HISS run on monoclinic InGa5Se5S (Cm), isolated sheet, number of layers: 1 (remark: doubtful) finished: m_e* = 0.19 m_e
rVV10 run on Hf3ZrS2Se6 (Pm), sheet, 1 layer (remark: doubtful) finished: m_e* = 0.38 m_e
r2SCAN+rVV10 run on monoclinic CaPb2O2Cl2 (C2/m), isolated sheet, number of layers: 1 finished: m_e* = 0.44 m_e
PBEsol run on CsSbF4 (C2) finished: m_e* = 1.45 m_e
PBEsol run on Ba2SrCaSe3S (Pm) (remark: doubtful) finished: m_e* = 0.40 m_e
PBEsol+D3(BJ) run on cubic MgCd3Te4 (P-43m) finished: m_e* = 0.10 m_e
r2SCAN+D3(BJ)+SOC run on InBiS (C2/m), sheet, 1 layer finished: m_e* = 0.25 m_e
HSE06 run on HfZrTi6Pd8In4Sb4 (C2) (remark: doubtful) finished: m_e* = 0.86 m_e
r2SCAN run on MgZn3Si4N8 (C2) finished: m_e* = 0.38 m_e
rev-vdW-DF2 run on monoclinic Ga8Se3S5 (Cm) finished: m_e* = 0.16 m_e
r2SCAN+D3(BJ) run on rhombohedral ScAlCl6 (R3) (remark: doubtful) finished: m_e* = 2.36 m_e
LDA run on hexagonal Cs6AgAuO2 (P-6m2) finished: m_e* = 0.56 m_e